Calculated properties

La4NTeSe2 in Cmcm was studied in r²SCAN+rVV10, where its mean atomic volume equals 28 Å³/atom.
B1 S3 Zr4 in #65 was studied in DFT (r2SCAN), where its real permittivity ε′ at 633 nm equals -1.9 and its optical dielectric constant (imaginary part, 633 nm) equals 15.
Within r²SCAN shifted to the HSE06 gap, Ba1 Cu2 S4 Ti1 in #23 is found to have an a-axis refractive index at 589 nm of 2.87, a RI at 589 nm (along b) of 2.90 and a refractive index at 589 nm for light polarized along c of 2.87.
Within r²SCAN+U, Sr2CoO4 in I4/mmm is found to have a local magnetic moment on Co of 2.51 μ_B.